Computed values

| Crystal | Case | Functional | Remark | Result |
|---|---|---|---|---|
| supported Bi_2 cluster on bare TiC(100) | lowest form found, unreacted with the surface | GGA-PBEsol | the same calculation in r2SCAN+rVV10 missed its lab check | binding energy per atom against isolated adatoms (positive if bound) 0.52 eV; energy to detach one atom as an isolated adatom 1.04 eV; binding energy per atom against free atoms (positive if bound) 3.17 eV |
| 4-atom Mn nanocluster on the (101) face of α-cristobalite SiO$_2$ carrying 2.4 Me3SiO groups/nm² and 2.4 OH groups/nm² | lowest form found, unreacted with the surface | GGA-PBEsol | the same calculation in r2SCAN+rVV10 missed its lab check; an atom lies within the surface; may include a change of the surface itself; includes the cost of raising sunken adatoms to the surface; rests on an intact structure that is metastable against reacting with the surface; a cluster changed between flat and heaped in this method; the flat form may be barely stable, or a saddle; its magnetic state differs between methods; the flat form isn't level | binding energy per atom against isolated adatoms (positive if bound) 1.15 eV; energy to detach one atom as an isolated adatom 1.90 eV |
| a 5-atom Re cluster on a free monolayer of MoS2, with one top S in 16 missing | lowest form found, unreacted with the surface | r2SCAN+rVV10 | this method missed its lab check; each separated part has a vacancy of its own; rests on an intact structure that is metastable against reacting with the surface | binding energy per atom against isolated adatoms (positive if bound) 0.42 eV; energy to detach one atom as an isolated adatom 0.23 eV; energy to split into adsorbed clusters of 3 and 2 atoms 2.41 eV |
| supported Mn_6 cluster on bare RuO$_2$(110) | lowest form found, unreacted with the surface | GGA-PBEsol | the same calculation in r2SCAN+rVV10 missed its lab check; a larger cell may hold a lower, longer shape; rests on an intact structure that is metastable against reacting with the surface; the slab's magnetism may be an artefact | binding energy per atom against isolated adatoms (positive if bound) 0.21 eV; energy to detach one atom as an isolated adatom 0.43 eV; binding energy per atom against free atoms (positive if bound) 4.18 eV; energy to split into adsorbed clusters of 4 and 2 atoms 0.46 eV; energy to split into adsorbed clusters of 3 and 3 atoms 0.53 eV |
| 3-atom Co nucleus on H-terminated Si(111) (1 H per top Si) | lowest form found, including any reaction with the surface | r2SCAN+rVV10 | this method missed its lab check; an atom lies within the surface; the lowest form lies wholly beneath the top layer; it reacts with the surface, and a lower structure may well be missing | binding energy per atom against isolated adatoms (positive if bound) 0.37 eV |
| Mn6 cluster on Rh(111) | lowest form found, unreacted with the surface | GGA-PBEsol | the same calculation in r2SCAN+rVV10 missed its lab check | binding energy per atom against isolated adatoms (positive if bound) 0.27 eV; energy to detach one atom as an isolated adatom 0.41 eV; binding energy per atom against free atoms (positive if bound) 4.26 eV; energy to split into adsorbed clusters of 4 and 2 atoms 0.69 eV; energy to split into adsorbed clusters of 3 and 3 atoms 0.61 eV |
| ZnO(10$\bar{1}$0)-supported Re_3 (clean surface, wurtzite phase) | lowest form found, unreacted with the surface | GGA-PBEsol | the same calculation in r2SCAN+rVV10 missed its lab check; rests on an intact structure that is metastable against reacting with the surface | binding energy per atom against isolated adatoms (positive if bound) 2.94 eV; energy per atom relative to the bulk metal 3.80 eV; binding energy per atom against free atoms (positive if bound) 4.99 eV |
| Mn_6 on β-Si$_3$N$_4$(10$\bar{1}$0) (4.5 NH$_2$ nm⁻² and 4.5 NH nm⁻²) | lowest form found, unreacted with the surface | r2SCAN+rVV10 | this method missed its lab check; its magnetic state differs between methods | binding energy per atom against isolated adatoms (positive if bound) 1.17 eV; energy to detach one atom as an isolated adatom 1.89 eV; binding energy per atom against free atoms (positive if bound) 1.83 eV; energy to split into adsorbed clusters of 3 and 3 atoms 3.01 eV |